Computed values

InAl₂BN₄ (space group P4̄2m); PBEsol on HSE06 bands+SOC; hole mobility at 300 K (in the basal plane): 118.2 cm²/(V s); hole mobility at 300 K (along c): 348.6 cm²/(V s); hole mobility at 300 K (along the stress): 348.6 cm²/(V s); hole mobility at 300 K (across the stress, on average): 118.2 cm²/(V s)
AlBN₂ (space group R3m); PBEsol on HSE06 bands+SOC; hole mobility at 300 K (in the basal plane): 52.79 cm²/(V s); hole mobility at 300 K (along c): 11.16 cm²/(V s); hole mobility at 300 K (in the strained plane, on average): 31.97 cm²/(V s); hole mobility at 300 K (normal to the strained plane): 52.79 cm²/(V s)
BeZnS₂ (space group P3m1); PBEsol on HSE06 bands+SOC; hole mobility at 300 K (in the basal plane): 60.47 cm²/(V s); hole mobility at 300 K (along c): 36.63 cm²/(V s); hole mobility at 300 K (in the strained plane, on average): 60.47 cm²/(V s); hole mobility at 300 K (normal to the strained plane): 36.63 cm²/(V s)
wurtzite carborundum; PBEsol on HSE06 bands+SOC; hole mobility at 300 K (in the basal plane): 140.9 cm²/(V s); hole mobility at 300 K (along c): 119.8 cm²/(V s); hole mobility at 300 K (in the strained plane, on average): 130.3 cm²/(V s); hole mobility at 300 K (normal to the strained plane): 140.9 cm²/(V s); vs measured: SiC (4H, P63mc): hole mobility 120 cm²/(V s) (in the basal plane, 298 K), hole mobility 115 cm²/(V s) (along c, 298 K, light doping, 1e14 cm-3); SiC (6H, P63mc): hole mobility 40 cm²/(V s) (300 K, drift mobility)
ordered ZnS₀.₅Te₀.₅ (space group P4̄m2); PBEsol on HSE06 bands+SOC; hole mobility at 300 K (in the basal plane): 223.8 cm²/(V s); hole mobility at 300 K (along c): 106.1 cm²/(V s); hole mobility at 300 K (in the strained plane, on average): 223.8 cm²/(V s); hole mobility at 300 K (normal to the strained plane): 106.1 cm²/(V s)
ordered ZnS₀.₅Se₀.₅ (space group P3m1); PBEsol on HSE06 bands+SOC; hole mobility at 300 K (in the basal plane): 100.8 cm²/(V s); hole mobility at 300 K (along c): 27.30 cm²/(V s); hole mobility at 300 K (in the strained plane, on average): 100.8 cm²/(V s); hole mobility at 300 K (normal to the strained plane): 27.30 cm²/(V s)
berndtite (stannic sulfide) (space group P3̄m1); PBEsol on HSE06 bands+SOC; hole mobility at 300 K (in the basal plane): 5.840 cm²/(V s); hole mobility at 300 K (along c): 40.09 cm²/(V s); hole mobility at 300 K (in the strained plane, on average): 5.840 cm²/(V s); hole mobility at 300 K (normal to the strained plane): 40.09 cm²/(V s)
ordered AlP₀.₅Sb₀.₅ (space group P4̄m2); PBEsol on HSE06 bands+SOC; hole mobility at 300 K (in the basal plane): 759.0 cm²/(V s); hole mobility at 300 K (along the stress): 759.0 cm²/(V s); hole mobility at 300 K (across the stress, on average): 595.7 cm²/(V s)
T2-MgAl₂C₂ (space group P3̄m1); PBEsol on HSE06 bands+SOC; hole mobility at 300 K (in the basal plane): 21.23 cm²/(V s); hole mobility at 300 K (along c): 123.9 cm²/(V s); hole mobility at 300 K (in the strained plane, on average): 72.55 cm²/(V s); hole mobility at 300 K (normal to the strained plane): 21.23 cm²/(V s)
gallium mononitride (GaN); PBEsol on HSE06 bands+SOC; hole mobility at 300 K (in the basal plane): 65.01 cm²/(V s); hole mobility at 300 K (along c): 49.65 cm²/(V s); hole mobility at 300 K (in the strained plane, on average): 65.01 cm²/(V s); hole mobility at 300 K (normal to the strained plane): 49.65 cm²/(V s); vs measured: hole mobility 30 cm²/(V s) (wurtzite, highest value), hole mobility 10 cm²/(V s), hole mobility 10 cm²/(V s) (hexagonal, 300 K)
ordered In₀.₅Ga₀.₅N (space group R3m); PBEsol on HSE06 bands+SOC; hole mobility at 300 K (in the basal plane): 112.4 cm²/(V s); hole mobility at 300 K (along c): 34.62 cm²/(V s); hole mobility at 300 K (along the stress): 34.62 cm²/(V s); hole mobility at 300 K (across the stress, on average): 112.4 cm²/(V s)
wurtzite zinc monosulfide (space group P6₃mc); PBEsol on HSE06 bands+SOC; hole mobility at 300 K (in the basal plane): 45.93 cm²/(V s); hole mobility at 300 K (along c): 30.83 cm²/(V s); hole mobility at 300 K (in the strained plane, on average): 45.93 cm²/(V s); hole mobility at 300 K (normal to the strained plane): 30.83 cm²/(V s); vs measured: ZnS (cubic, F-43m): hole mobility 0.001 m²/(V s) (298 K); ZnS (phase not stated): hole mobility 10 cm²/(V s) (single crystal, 300 K), hole mobility 10 cm²/(V s) (300 K, high-purity)
InBPSb (space group R3m); PBEsol on HSE06 bands+SOC; hole mobility at 300 K (in the basal plane): 1181 cm²/(V s); hole mobility at 300 K (along c): 343.2 cm²/(V s); hole mobility at 300 K (in the strained plane, on average): 1181 cm²/(V s); hole mobility at 300 K (normal to the strained plane): 343.2 cm²/(V s)
wurtzite InN (space group P63mc); PBEsol on HSE06 bands+SOC; hole mobility at 300 K (in the basal plane): 57.12 cm²/(V s); hole mobility at 300 K (along c): 41.62 cm²/(V s); hole mobility at 300 K (in the strained plane, on average): 57.12 cm²/(V s); hole mobility at 300 K (normal to the strained plane): 41.62 cm²/(V s); vs measured: hole mobility 30 cm²/(V s) (wurtzite, 300 K)
LiScS₂ (space group R3̄m); PBEsol on HSE06 bands+SOC; hole mobility at 300 K (in the basal plane): 46.11 cm²/(V s); hole mobility at 300 K (along c): 17.59 cm²/(V s); hole mobility at 300 K (along the stress): 46.11 cm²/(V s); hole mobility at 300 K (across the stress, on average): 31.85 cm²/(V s)
ordered Mg₀.₅Zn₀.₅Se (space group P3m1); PBEsol on HSE06 bands+SOC; hole mobility at 300 K (in the basal plane): 42.67 cm²/(V s); hole mobility at 300 K (along c): 18.88 cm²/(V s); hole mobility at 300 K (in the strained plane, on average): 42.67 cm²/(V s); hole mobility at 300 K (normal to the strained plane): 18.88 cm²/(V s)
InBN₂ (space group P4̄m2); PBEsol on HSE06 bands+SOC; hole mobility at 300 K (in the basal plane): 87.06 cm²/(V s); hole mobility at 300 K (along c): 82.35 cm²/(V s); hole mobility at 300 K (in the strained plane, on average): 84.70 cm²/(V s); hole mobility at 300 K (normal to the strained plane): 87.06 cm²/(V s)
ordered Ga₀.₂₅Al₀.₇₅N (space group I4̄2m); PBEsol on HSE06 bands+SOC; hole mobility at 300 K (in the basal plane): 31.37 cm²/(V s); hole mobility at 300 K (along c): 29.55 cm²/(V s); hole mobility at 300 K (in the strained plane, on average): 30.46 cm²/(V s); hole mobility at 300 K (normal to the strained plane): 31.37 cm²/(V s)
ordered Ga₀.₅Al₀.₅N (space group P3m1); PBEsol on HSE06 bands+SOC; hole mobility at 300 K (in the basal plane): 50.28 cm²/(V s); hole mobility at 300 K (along c): 20.60 cm²/(V s); hole mobility at 300 K (in the strained plane, on average): 50.28 cm²/(V s); hole mobility at 300 K (normal to the strained plane): 20.60 cm²/(V s); vs measured: Ga0.5Al0.5N (alloy, wurtzite, P63mc): hole mobility 2.7 cm²/(V s) (film, 2.2e+17 carriers per cm³, p-type, Mg-doped, on AlN/sapphire template)
ordered Cd₀.₅Zn₀.₅Se (space group P4̄m2); PBEsol on HSE06 bands+SOC; hole mobility at 300 K (in the basal plane): 77.15 cm²/(V s); hole mobility at 300 K (along c): 53.54 cm²/(V s); hole mobility at 300 K (along the stress): 53.54 cm²/(V s); hole mobility at 300 K (across the stress, on average): 77.15 cm²/(V s)
InAlP2 (space group P-4m2); PBEsol on HSE06 bands+SOC; hole mobility at 300 K (in the basal plane): 185.4 cm²/(V s); hole mobility at 300 K (along c): 178.8 cm²/(V s); hole mobility at 300 K (along the stress): 185.4 cm²/(V s); hole mobility at 300 K (across the stress, on average): 182.1 cm²/(V s)
NaInSe₂ (space group R3̄m); PBEsol on HSE06 bands+SOC; hole mobility at 300 K (in the basal plane): 14.93 cm²/(V s); hole mobility at 300 K (along c): 2.358 cm²/(V s); hole mobility at 300 K (in the strained plane, on average): 14.93 cm²/(V s); hole mobility at 300 K (normal to the strained plane): 2.358 cm²/(V s)